| formula | symmetry | system | functional | remark | compression modulus [GPa] | measured |
|---|---|---|---|---|---|---|
| Ti4Mn3Ru | Pmmm | - | MACE-MPA-0 (machine-learned potential) | - | 171 | - |
| Y4CuZn | P4/mmm | - | MACE-MPA-0 (machine-learned potential) | - | 51 | - |
| Pd5Ga | Pmmn | - | PET-OMAD-S (machine-learned potential) | - | 178 | - |
| Pb3S2Te | P63mc | - | SevenNet-0 (machine-learned potential) | doubtful: the cell is unstable against strain in DFT | 29 | - |
| BeMg3SeTe3 | Amm2 | - | r²SCAN | - | 45 | - |
| AlNiO3 | R3c | on the lattice of TiNiO3 | PBEsol | - | 132 | - |
| MgAgCd2Te4 | Ama2 | - | r²SCAN | - | 40 | - |
| KHSe | P2_1/m | at the lattice parameters of RbHSe | PBEsol | - | 7 | - |
| NbMo4Co | F-43m | at the lattice parameters of NbFe4Co | r²SCAN | - | 525 | - |
| NiCuSn2 | P2_1/m | - | PET-OMat-S (machine-learned potential) | - | 89 | - |
| face-centered cubic Pt | - | - | MACE-MPA-0 (machine-learned potential) | - | 250 | bulk modulus 278 GPa (compressibility) |
| LaFe2Zn2C | P4/mmm | at the lattice parameters of LaRu2Zn2C | PET-OMat-S (machine-learned potential) | - | 66 | - |
| Mg2Y2O5 | P63/mmc | - | r²SCAN | - | 128 | - |
| Mn2CoSi | I4/mmm | - | PBEsol | doubtful | 229 | - |
| Zr4AlN5 | R-3m | - | MACE-MPA-0 (machine-learned potential) | - | 233 | - |
| Ba4BiTe2I | I4/mmm | - | PBEsol | - | 28 | - |
| MgHg5S3Te3 | P3m1 | - | r²SCAN | - | 46 | - |
| Fe6CoPt2Rh | P4mm | - | SevenNet-0 (machine-learned potential) | - | 55 | - |
| Se | Pm-3m | - | vdW-DF3-opt1 | - | 79 | Se (phase not stated): bulk modulus 9.1 GPa (298 K, isothermal) |
| NiMo5 | Cmmm | - | PBEsol | - | 259 | - |
| β-Mg2Si | - | - | PBEsol | - | 57 | bulk modulus 55 GPa |
| ScPdNiGa | F-43m | - | PBEsol | - | 146 | - |
| Co2PtNi | Amm2 | - | SevenNet-l3i5 (machine-learned potential) | - | 220 | - |
| Sr5Bi2OSe | P4/mmm | - | HSE06 | - | 41 | - |
| Ca3NbN3 | Cmcm | - | r²SCAN | - | 87 | - |
| Y2Mo2C3 | C2/m | - | PET-MAD-S 1.6 (machine-learned potential) | - | 117 | - |
| hcp Ni | - | - | SevenNet-0 (machine-learned potential) | - | 216 | Ni (fcc, Fm-3m): bulk modulus 183 GPa (polycrystal) |
| WMoCr2C2 | Pm | - | r²SCAN | - | 308 | - |
| ordered HfRuSi0.5Ge1.5 | Amm2 | - | PET-OMat-S (machine-learned potential) | - | 153 | - |
| B1 NaCl | - | - | vdW-DF2 | - | 30 | bulk modulus 24.3 GPa |
| LiVOsSn | F-43m | - | optB88-vdW | - | 162 | - |
| Cd4Sn2S3Se3 | Cm | - | r²SCAN | - | 63 | - |